Q: What does r2SCAN+rVV10 give for orthorhombic Hf2Se5 (space group Pmm2)?
A: The magnetic moment per atom is 0.0 μB per atom.

Task: estimate the DFT (r2SCAN) result for cubic Li3FeN2 (space group Ia-3).
Answer: magnetic moment per atom 0.0 μB per atom

Task: estimate the DFT (r2SCAN) result for trigonal PtTi2O6 (space group P-31m).
Answer: magnetic moment per atom 0.0 μB per atom

Q: What does r2SCAN+U give for tetragonal TiGe2O4 (space group P42/mbc)?
A: The magnetic moment per atom is 0.0 μB per atom.